Simulation summary

rev-vdW-DF2//r2SCAN+rVV10 run on pristine Pt(111), inhibitor layer of acetylacetone (enol) (bound by Hacac → C5H7O2* + ½ H2), A = 1.67 nm² per cell (remark: r2SCAN+rVV10 missed its lab check on layers' densities and losses; the first product reacted further) finished: mean reaction energy of the molecules added between 0 and 0.6 per nm² = -1.03 eV, mean reaction energy of the molecules added between 0.6 and 1.2 per nm² = -1.00 eV, mean reaction energy of the molecules added between 1.2 and 1.8 per nm² = -0.92 eV, mean reaction energy of the molecules added between 1.8 and 2.4 per nm² = -0.68 eV, mean reaction energy of the molecules added between 2.4 and 3 per nm² = -0.10 eV
ωB97X-D3(BJ) run on the transition state of the gas-phase abstraction AlCl3 + SiCl3 → AlCl2 + SiCl4, doublet path finished: breaking Al–Cl bond length = 2.52 Å, breaking-bond Al-Cl MBO = 0.38, length of the developing silicon–chlorine bond = 2.09 Å, MBO of the forming Si–Cl bond = 1.00
r2SCAN ΔSCF run on beta-Si3N4, oxygen incorporated on the nitrogen sublattice (O_{N}), charge +1, on the N site with 3 Si at 1.73 Å, atom: N with 3 Si at 1.71 to 1.75 Å, 2.8 Å from the defect (remark: such values missed their lab check) finished: N 1s core-level shift relative to the same site in the perfect crystal = 0.76 eV, N 1s core-level binding energy shift relative to the average over N sites in the perfect crystal = 0.86 eV, N 1s initial-state CLS vs. the equivalent site in defect-free bulk = 0.76 eV, screening contribution to the N 1s binding-energy shift with respect to the corresponding site in the pristine crystal = 0.00 eV
r2SCAN run on nonpolar orthorhombic Pbcn polymorph of HfO2 at an Ba cation fraction of 3.12% and a compensating O-vacancy site fraction of 1.56%, in-plane cell vectors of the polar phase's (001) plane scaled by -2% biaxial strain, own orientation of lowest energy, one special quasi-random Hf31BaO63 cell (remark: not checked against measurements) finished: ΔE relative to the polar Pca2_1 film = -2.7 meV per formula unit
r2SCAN run on amorphous In-Ga-Zn-O (In:Ga:Zn = 5:1:3), O atom (bonded to 3 In; 2.69 Å from the defect) at an O vacancy (charge 0; the missing O was bonded to 4 In; nearest metals In at 1.8 Å, In at 2.2 Å, In at 2.3 Å, In at 2.5 Å and In at 3.7 Å) (remark: such values missed their lab check; a learned potential made the glass) finished: C_Q(¹⁷O) = 5.31 MHz, EFG asymmetry parameter η = 0.43
ωB97M-V//ωB97X-D3(BJ) run on gas-phase dissociation TiCp2Me2⁺ → TiCp2Me + CH3⁺ (remark: not checked against measurements) finished: dissociation energy at 0 K = 3.77 eV
r2SCAN+rVV10//rev-vdW-DF2 run on C4* (star) → CCC* + C* on Ir(111), star-C4: three bare carbon atoms around a fourth (remark: not checked against measurements) finished: energy change of the surface reaction, each species adsorbed on its own = -0.45 eV
r2SCAN run on interstitial H in amorphous In-Ga-Zn oxide (In:Ga:Zn = 2:1:3), charge +1, as a hydroxyl whose O is bonded to Zn at 2.03 Å, Zn at 2.19 Å, In at 2.27 Å, with the next O 1.96 Å from H (remark: a learned potential made the glass; this method's wavenumbers just missed their lab check) finished: ω(O-H), harmonic stretch = 3574 cm⁻¹, O-H bond length = 0.974 Å, net charge on H by Bader partitioning = 0.59 e
r2SCAN-D4/SMD//B3LYP-D4 with 12 explicit outer waters run on reaction C7H7N2⁺(aq) ⇌ C7H6N2(aq) + H⁺(aq), ligand, in any protonation state: benzimidazole (remark: the method's mean absolute error on like measurements is 2.0 log units) finished: negative base-10 logarithm of the acid dissociation constant at 25 °C = 3.5
r2SCAN with spin–orbit coupling run on SrGe2 (P-3m1), r2SCAN structure finished: average Fermi velocity = 5.65 ×10⁵ m/s
r2SCAN+rVV10 run on WZ GaN(0001) between (0001)-oriented ruthenium plates with no voltage across them, 8 cation planes thick, hcp Ru strained to fit the film, abrupt single-domain model, planes counted from the interface that the polarization points away from (remark: not checked against measurements) finished: N(EF) in cation plane 1 = 0.018 per eV per cation, N(EF) in cation plane 2 = 0.0017 per eV per cation, N(EF) in cation plane 3 = 0.00030 per eV per cation, N(EF) in cation plane 4 = 0.00024 per eV per cation, N(EF) in cation plane 5 = 0.00072 per eV per cation, N(EF) in cation plane 6 = 0.0030 per eV per cation
transition-state theory on rev-vdW-DF2//r2SCAN+rVV10 run on pristine Mo(110), reaction [C4H9S]* + SiH3(NiPr2) → NiPr2* + [C4H9S]SiH3 (SiH3(NiPr2) = (diisopropylamino)silane) at a full inhibitor layer of butanethiol (bound by BuSH → C4H9S* + ½ H2; 5.9 per nm²), 1.54 nm² supercell, gas pressure 10 Pa (remark: not checked against measurements; from a constrained structure, not a true saddle; the final products' energy is unknown; with estimated vibrations) finished: common logarithm of the net per-site reaction rate in s⁻¹ at 150 °C, competition from other reactions ignored = -87.0, common logarithm of the net per-site reaction rate in s⁻¹ at 250 °C, competition from other reactions ignored = -70.7, common logarithm of the net per-site reaction rate in s⁻¹ at 350 °C, competition from other reactions ignored = -59.6
optB88-vdW//rev-vdW-DF2 run on elementary step AlH3F* + TiF3* → TiHF3* + AlH2F* on the Al-terminated (110) surface of γ-TiAl (remark: this method puts whole depositions too far uphill; a bond is so stretched that an adsorbate may be little more than its pieces) finished: energy change of the surface reaction, each species adsorbed on its own = -0.23 eV
HSE06 ΔSCF on r2SCAN+rVV10 geometries run on surface-fluorinated monoclinic HfO2(001) bearing 7.6 bridging fluorine atoms per square nanometer, Cl atom (bonded to Mo, and to Hf of the surface) of intact adsorbed MoO2Cl2, θ = 0.95 nm⁻² (remark: not checked against measurements; one of several forms of this termination; the surface is metastable, as it has a lower form; partly dissociated, with a bond stretched by over 18%) finished: Cl 2p3/2 binding energy shift relative to Cl bonded to Mo in gas-phase MoO2Cl2 = -2.08 eV
TASK on r2SCAN geometries run on heavily doped InP (F-43m) with 1.56% substitution of In by Mg ([Mg] = 3.1×10²⁰ cm⁻³), periodically repeated neutral impurity, at the pure host's r2SCAN+rVV10 lattice constants, SOC not included (remark: the same calculation in HSE06 missed its lab check) finished: calculated dopant-induced band-gap change ΔEg between host-derived band edges = 0.017 eV
r2SCAN+rVV10//rev-vdW-DF2 run on Pt6Si5 (P2_1/m) finished: formation energy per atom = -0.70 eV atom⁻¹
scalar-relativistic MP2 run on free pair of neutral vanadium and gold atoms, lowest state found, referenced to the free atoms (remark: not checked against measurements) finished: two-body interaction energy at 0.35 Å separation = 6748.8 eV, two-body interaction energy at 0.4 Å separation = 4602.9 eV, two-body interaction energy at 0.45 Å separation = 3232.7 eV, two-body interaction energy at 0.5 Å separation = 2337.4 eV, two-body interaction energy at 0.6 Å separation = 1290.9 eV, two-body interaction energy at 0.7 Å separation = 724.7 eV
ωB97M-V/C-PCM//B3LYP-D4 run on the aqueous cleavage of the Si-F bond of SiH(SiH3)2-F (a cluster model of silicon after a halogen's etch) by water, 3 further explicit waters, in pure water, associative path (remark: this method missed its lab check; in ωB97M-V/SMD it lies below a neighboring minimum, so is no barrier from that side) finished: Gibbs free energy of the first transition state (Si-O bond formation and 2 H transfers) relative to the separated reactants at 25 °C = 72.0 kJ mol⁻¹, ΔG‡ of TS2 (Si–F scission with 2 H transfers, 25 °C) measured from the separated reactants = 76.6 kJ mol⁻¹
r2SCAN+rVV10 run on clean Ge(001)-2×1, strained by −1.5% in its plane, reaction PH3(g) → PH2* + H* (dissociative adsorption) at the two atoms of one dimer (bare Ge and bare Ge), 2.48 nm² cell finished: ΔE_ZPE of the intrinsic activation barrier (adsorbed state → TS) = -0.11 eV, change in the transition-state energy on including ZPE, versus separated reactants = -0.02 eV, ZPE contribution to the adsorption energy of the precursor state before reaction = 0.08 eV, zero-point vibrational energy (ZPVE) correction to the reaction energy of the product relative to the separated reactants = 0.04 eV
r2SCAN+rVV10 run on one HF molecule on free-standing monolayer h-BN with a triangular nine-atom hole (six B and three N) whose 9 rim atoms each carry one H, activated complex for permeation (remark: a lower path may be missing) finished: F-H bond length in the molecule = 0.936 Å, pore expansion (mean in-plane displacement of the nearest atoms away from the guest) = 0.02 Å, maximum atomic displacement in the sheet = 0.13 Å, E_def(sheet) = 0.04 eV, total magnetization = 0.00 Bohr magnetons
HSE06 run on defect of charge +2 consisting of holes self-trapped as a peroxide in an amorphous oxide of indium, gallium and zinc in the atomic ratio 1:4:1, on atoms within a few Å of an O site at the top of the valence band, originally bonded to Ga at 1.86 Å, Zn at 2.01 Å, Zn at 2.03 Å, Zn at 2.19 Å, Fermi level at the conduction band minimum, against the perfect film (remark: a learned potential made the glass; not checked against measurements, and a related check on crystals missed; one site in one model) finished: ΔEf (charge +2) = 4.08 eV
ωB97M-V/SMD//B3LYP-D4 with no outer waters run on aqueous-phase ligand exchange [Ru(H2O)6]²⁺ + C2H3O2⁻ → [Ru(C2H3O2)(H2O)5]⁺ + H2O, ligand, in any protonation state: acetate (remark: this method missed its lab check; the method's mean absolute error on like measurements is 8.1 log units) finished: log K for binding at 25 °C = 8.3, standard Gibbs free energy of reaction at 25 °C = -47.3 kJ mol⁻¹
r2SCAN-D4//ωB97X-D3(BJ) run on gas-phase DEA reaction As(O)H2 + e⁻ → AsH2 + O⁻ (remark: not checked against measurements) finished: 0 K thermochemical limit for the reaction = 1.99 eV
ωB97M-V//r2SCAN+rVV10 run on (10-14) surface of CoCl2, reaction Co* + THF(g) → Co(THF)* at a top Co atom (originally bonded to 5 Cl), surface area of 1.49 nm² per cell (remark: not checked against measurements) finished: reaction energy of ligand uptake = -1.07 eV